Computed values

- (001) Ir1 Nb1 surface (space group Pmma, #51), t_film = 9.6 Å: r2SCAN (remark: doubtful) E_vac − EF 4.01 eV
- (100) C1 Hf3 Sb1 surface (space group Cmcm, #63), t_film = 7.0 Å: MS0 E_vac − EF 3.32 eV
- Nb1 Te2 (space group P6̄m2, #187), two-dimensional structure, thickness of 3 layers: LDA E_vac − EF 5.42 eV
- (010) Al2 In1 Ir2 Ni1 Ti3 surface (space group Amm2, #38), t_film = 18.7 Å: r²SCAN+rVV10 E_vac − EF 4.41 eV
- (112̄0) Ag1 Cu1 surface (space group R3̄m, #166), t_film = 4.1 Å: r2SCAN E_vac − EF 4.28 eV
- CoGa2 (space group I4/mmm), (100) surface, 5.9 Å film: PBEsol E_vac − EF 4.57 eV
- TiTaSn (space group I4/mmm), (001) surface, 7.3 Å film: TASK E_vac − EF 3.75 eV
- ZnGa4Al5 (space group P2/m), (110) surface, 4.1 Å film: HSEsol (remark: doubtful) E_vac − EF 4.22 eV
- (110) Ru5 Sc4 W1 surface (space group P4/mmm, #123), t_film = 6.6 Å: HSE06 E_vac − EF 4.25 eV
- SrPdAgAs2 (space group P4/nmm), (100) surface, 8.8 Å film: MS-B86bl E_vac − EF 3.82 eV
- (0001) Rh3 Ru1 surface (space group P6₃/mmc, #194), t_film = 4.3 Å: GAM E_vac − EF 4.99 eV
- La1 Ru2 Sb2, film, in (101) orientation,, slab thickness of about 8 Å, indexed in the ordered cell, Sb atoms nearest the surface replaced with As: PBEsol E_vac − EF 4.56 eV
- TiMoC, (11-20) film, about 8 Å thick: optB88-vdW E_vac − EF 3.41 eV
- (001) Ca3 Cr1 N3 surface (space group Cmcm, #63), t_film = 10.0 Å: LDA E_vac − EF 2.34 eV
- (010) Ga1 Ir3 Zn2 surface (space group Cmmm, #65), t_film = 12.7 Å: LDA E_vac − EF 5.23 eV
- (010) In1 Sb2 Zr1 surface (space group Amm2, #38), t_film = 7.9 Å: AM05 E_vac − EF 4.14 eV
- (101̄0) F6 Li2 Nb1 surface (space group P3̄1m, #162), t_film = 12.8 Å: HSE06 E_vac − EF 3.09 eV
- Ir2ZnAl (space group Fm-3m), (110) surface, 10.6 Å film: r2SCAN E_vac − EF 5.00 eV
- Pd1 Te1, film, in (112̄0) orientation,, ~10 Å thick, outermost Pd replaced by Pt: TM E_vac − EF 4.67 eV
- (100) Cu2 Si2 Sr1 surface (space group I4/mmm, #139), t_film = 8.3 Å: SOGGA E_vac − EF 3.80 eV
- Zr2Sn (space group Pnma), (001) surface, 9.1 Å film: r2SCAN E_vac − EF 3.24 eV
- Ag5 Au6 In1, film, in (001) orientation,, thickness ≈ 12 Å, indexed as {110} in the underlying tetragonal cell, Pd substituted for the outermost Au: PBEsol E_vac − EF 4.64 eV
- Au1 Ba1 Bi2 Pt1, film, in (100) orientation,, slab thickness of about 10 Å, indexed in the ordered cell, Bi atoms nearest the surface replaced with P: HSE06 E_vac − EF 3.70 eV
- Cr5 Mn1, film, in (100) orientation,, approximately 13 Å thick, {100} in cubic notation, with titanium replacing the outermost chromium: PBEsol E_vac − EF 4.21 eV